1. Sr2CaIn2As4 in C2/m: r²SCAN+SOC (remark: The undoped crystal's own electrons and holes change the coefficient by 10 μV/K or more up to 10¹⁸ per cm³ at 600 K and up to 10¹⁹ at 900 K, and the second set's often at heavier doping and lower temperature too. Those values, of which some even have their sign reversed, hang on the gap, and on giving electrons and holes the same relaxation time. r2SCAN usually makes a gap too narrow. HSE06 gives these bands a gap of 0.73 eV) intrinsic S at room temperature -288 uV/K, intrinsic S at 600 K -152 uV/K, intrinsic S at 900 K -112 uV/K
2. gallium tantalate in I41md, free carriers (electrons): r²SCAN+SOC 900 K Seebeck coefficient when doped to 1e+18 carriers per cubic centimeter -648 uV/K, 900 K Seebeck coefficient when doped to 1e+19 carriers per cubic centimeter -450 uV/K, 900 K Seebeck coefficient when doped to 1e+20 carriers per cubic centimeter -257 uV/K, 900 K Seebeck coefficient when doped to 1e+21 carriers per cubic centimeter -95 uV/K
3. Dy2V2O7 in Fd-3m: r²SCAN+U (remark: has imaginary modes) largest imaginary phonon frequency -172 cm⁻¹, largest phonon frequency in the Brillouin zone 765 cm⁻¹
4. NiAlCr4S8 in F-43m, T/K = 600: r2SCAN median mean free path (MFP) of heat-conducting phonons 53 nm, κ-weighted median phonon speed 3.3 km s⁻¹, median lifetime of heat-carrying phonons 12 ps